HSE06 (relaxed in HSE06) predicts that O interstitial in amorphous InGaZnO₄ (cooling rate 270 K/ps) (at a site where it rests at charge 0 as a peroxide ion, with O bonded to Ga at 1.98 Å, Ga at 2.12 Å, and O bonded to In at 2.09 Å, In at 2.22 Å) (remark: a learned potential made the glass; not checked against measurements, and a related check on crystals missed; the RPA puts such levels lower in energy; one site in one model) has an E_c − ε(2-/0) of 1.29 eV.